Computed values

Mg-substituted wurtzite ZnO (16.7% cation-site substitution), (0001)-oriented film at +3% biaxial strain, single Zn40Mg8O48 special quasirandom structure
functional: r2SCAN meta-GGA
remark: not checked against measurements
ε_11^S (static, ⊥ c): 8.59
ε_zz (static, z ∥ c) at constant strain: 9.95

P-doped wurtzite AlN (4.17% anion substitution), unstrained Al48P2N46 supercell
functional: DFT (PBEsol)
ε_11^S (static, ⊥ c): 8.65
ε_zz (static, z ∥ c) at constant strain: 10.63

wurtzite Al0.67Sc0.33N with germanium substituted on 6.25% of cation sites and a compensating cation-vacancy concentration of 2.08% of cation sites, 0 GPa, Al28Sc16Ge3N48 quasirandom supercell, single configuration
functional: DFT (PBEsol)
ε_11^S (static, ⊥ c): 10.29
ε_zz (static, z ∥ c) at constant strain: 14.46

wurtzite AlN with In on 8.33% of the cation sites, (0001) film at +2% biaxial strain, one quasi-random Al44In4N48 cell
functional: r2SCAN+rVV10
remark: not checked against measurements
ε_11^S (static, ⊥ c): 8.46
ε_zz (static, z ∥ c) at constant strain: 9.88

wurtzite Zn0.67Mg0.33O with Ga on 12.5% of the cation sites and compensating vacancies on 6.25% of the cation sites, stress-free, one quasi-random Zn23Mg16Ga6O48 cell
functional: DFT-LDA
remark: not checked against measurements
ε_11^S (static, ⊥ c): 7.47
ε_zz (static, z ∥ c) at constant strain: 10.29

Mg-substituted wurtzite ZnO (16.7% cation-site substitution), 0 GPa, Zn40Mg8O48 quasirandom supercell, single configuration
functional: DFT (PBEsol)
remark: not checked against measurements
ε_11^S (static, ⊥ c): 8.84
ε_zz (static, z ∥ c) at constant strain: 9.79

wurtzite AlN with Ca on 8.33% of the cation sites and Hf on 8.33% of the cation sites, (0001) film at 0% biaxial strain, one quasi-random Al40Ca4Hf4N48 cell
functional: DFT (PBEsol)
remark: not checked against measurements
ε_11^S (static, ⊥ c): 9.27
ε_zz (static, z ∥ c) at constant strain: 11.74

wurtzite Al0.75Sc0.25N with Hf on 6.25% of the cation sites and compensating vacancies on 2.08% of the cation sites, (0001) film at -1% biaxial strain, one quasi-random Al32Sc12Hf3N48 cell
functional: DFT (PBEsol)
remark: not checked against measurements
ε_11^S (static, ⊥ c): 9.92
ε_zz (static, z ∥ c) at constant strain: 15.40

La-substituted wurtzite Al0.67Sc0.33N (16.7% cation-site substitution), (0001)-oriented film at -1% biaxial strain, single Al24Sc16La8N48 special quasirandom structure
functional: DFT (PBEsol)
remark: not checked against measurements
ε_11^S (static, ⊥ c): 14.49
ε_zz (static, z ∥ c) at constant strain: 17.36

wurtzite-structure ZnO alloyed with Mg at 25% cation-site occupancy, Mg atoms filling entire columns along c, unstrained Zn36Mg12O48 supercell
functional: r2SCAN meta-GGA
remark: not checked against measurements
ε_11^S (static, ⊥ c): 7.66
ε_zz (static, z ∥ c) at constant strain: 8.57

wurtzite-structure AlN alloyed with La at 25% cation-site occupancy, La atoms filling entire columns along c, unstrained Al36La12N48 supercell
functional: DFT (PBEsol)
ε_11^S (static, ⊥ c): 14.45
ε_zz (static, z ∥ c) at constant strain: 15.09

wurtzite ZnO with yttrium substituted on 8.33% of cation sites and a compensating cation-vacancy concentration of 4.17% of cation sites, 0 GPa, Zn42Y4O48 quasirandom supercell, single configuration
functional: HSE06 hybrid DFT
remark: not checked against measurements
ε_11^S (static, ⊥ c): 9.89
ε_zz (static, z ∥ c) at constant strain: 12.95

wz-AlN:Zn,Ti with 8.33% Zn and 8.33% Ti as percentages of all cation sites, (0001)-oriented film at 0% biaxial strain, single Al40Zn4Ti4N48 special quasirandom structure
functional: DFT-LDA
remark: not checked against measurements
ε_11^S (static, ⊥ c): 9.12
ε_zz (static, z ∥ c) at constant strain: 12.01

Ga-substituted wurtzite Al0.75Sc0.25N (8.33% cation-site substitution), (0001)-oriented film at +2% biaxial strain, single Al32Sc12Ga4N48 special quasirandom structure
functional: r2SCAN+rVV10
remark: not checked against measurements
ε_11^S (static, ⊥ c): 9.53
ε_zz (static, z ∥ c) at constant strain: 13.32

Y-substituted wurtzite AlN (33.3% cation-site substitution), 0 GPa, Al32Y16N48 quasirandom supercell, single configuration
functional: r2SCAN+rVV10
ε_11^S (static, ⊥ c): 10.38
ε_zz (static, z ∥ c) at constant strain: 13.79

wz-AlN:Li,P with 12.5% Li and 12.5% P as percentages of all cation sites, 0 GPa, Al36Li6P6N48 quasirandom supercell, single configuration
functional: r2SCAN+rVV10
ε_11^S (static, ⊥ c): 9.36
ε_zz (static, z ∥ c) at constant strain: 11.04

Cr-substituted wurtzite AlN (16.7% cation-site substitution), 0 GPa, Al40Cr8N48 quasirandom supercell, single configuration
functional: r2SCAN meta-GGA
remark: the gap is narrow, which makes responses unsure
ε_11^S (static, ⊥ c): 11.68
ε_zz (static, z ∥ c) at constant strain: 13.26

Ca-substituted wurtzite ZnO (4.17% cation-site substitution), 0 GPa, Zn46Ca2O48 quasirandom supercell, single configuration
functional: DFT-LDA
remark: not checked against measurements
ε_11^S (static, ⊥ c): 9.17
ε_zz (static, z ∥ c) at constant strain: 10.00

wz-AlN:B,Lu with 4.17% B and 4.17% Lu as percentages of all cation sites, 0 GPa, Al44B2Lu2N48 quasirandom supercell, single configuration
functional: DFT (PBEsol)
ε_11^S (static, ⊥ c): 8.77
ε_zz (static, z ∥ c) at constant strain: 10.21

Gd-substituted wurtzite GaN (33.3% cation-site substitution), (0001)-oriented film at -3% biaxial strain, single Ga32Gd16N48 special quasirandom structure
functional: r2SCAN+rVV10
remark: not checked against measurements
ε_11^S (static, ⊥ c): 12.22
ε_zz (static, z ∥ c) at constant strain: 13.64

wurtzite ZnO with Mg on 66.7% of the cation sites, stress-free, one quasi-random Mg32Zn16O48 cell
functional: DFT-LDA
remark: not checked against measurements
ε_11^S (static, ⊥ c): 6.37
ε_zz (static, z ∥ c) at constant strain: 7.56

In-substituted wurtzite GaN (50% cation-site substitution), 0 GPa, Ga24In24N48 quasirandom supercell, single configuration
functional: DFT-LDA
remark: not checked against measurements
ε_11^S (static, ⊥ c): 11.82
ε_zz (static, z ∥ c) at constant strain: 13.03

wurtzite AlN with Mg on 6.25% of the cation sites and compensating vacancies on 2.08% of the N sites, 0 GPa, Al45Mg3N47 quasirandom supercell, single configuration
functional: HSE06 hybrid DFT
ε_11^S (static, ⊥ c): 7.83
ε_zz (static, z ∥ c) at constant strain: 9.24

wurtzite AlN with La on 25% of the cation sites, stress-free, one quasi-random Al36La12N48 cell
functional: r2SCAN+rVV10
ε_11^S (static, ⊥ c): 13.32
ε_zz (static, z ∥ c) at constant strain: 15.26

Sc-substituted wurtzite GaN (25% cation-site substitution), (0001)-oriented film at +1% biaxial strain, single Ga36Sc12N48 special quasirandom structure
functional: DFT (PBEsol)
remark: not checked against measurements
ε_11^S (static, ⊥ c): 11.23
ε_zz (static, z ∥ c) at constant strain: 13.81

Ga-substituted wurtzite Al0.67Sc0.33N (8.33% cation-site substitution), 0 GPa, Al28Sc16Ga4N48 quasirandom supercell, single configuration
functional: DFT-LDA
ε_11^S (static, ⊥ c): 9.95
ε_zz (static, z ∥ c) at constant strain: 13.84

wurtzite Al0.75Sc0.25N with Zn on 18.8% of the cation sites and compensating vacancies on 6.25% of the N sites, 0 GPa, Al27Sc12Zn9N45 quasirandom supercell, single configuration
functional: DFT (PBEsol)
ε_11^S (static, ⊥ c): 9.81
ε_zz (static, z ∥ c) at constant strain: 14.19

wz-GaN:Li,Nb with 16.7% Li and 16.7% Nb as percentages of all cation sites, 0 GPa, Ga32Li8Nb8N48 quasirandom supercell, single configuration
functional: HSE06 hybrid DFT
remark: not checked against measurements
ε_11^S (static, ⊥ c): 12.42
ε_zz (static, z ∥ c) at constant strain: 17.20

wz-AlN:B,Lu with 16.7% B and 16.7% Lu as percentages of all cation sites, 0 GPa, Al32B8Lu8N48 quasirandom supercell, single configuration
functional: HSE06 hybrid DFT
ε_11^S (static, ⊥ c): 9.91
ε_zz (static, z ∥ c) at constant strain: 13.43

wz-Al0.75Sc0.25N:Ca,Si with 4.17% Ca and 4.17% Si as percentages of all cation sites, 0 GPa, Al32Sc12Si2Ca2N48 quasirandom supercell, single configuration
functional: r2SCAN+rVV10
ε_11^S (static, ⊥ c): 9.35
ε_zz (static, z ∥ c) at constant strain: 12.41

wurtzite AlN with B on 8.33% of the cation sites and Gd on 8.33% of the cation sites, stress-free, one quasi-random Al40B4Gd4N48 cell
functional: DFT (PBEsol)
ε_11^S (static, ⊥ c): 10.14
ε_zz (static, z ∥ c) at constant strain: 11.61

wz-AlN:Mg,W with 12.5% Mg and 4.17% W as percentages of all cation sites, 0 GPa, Al40Mg6W2N48 quasirandom supercell, single configuration
functional: DFT-LDA
ε_11^S (static, ⊥ c): 8.91
ε_zz (static, z ∥ c) at constant strain: 11.42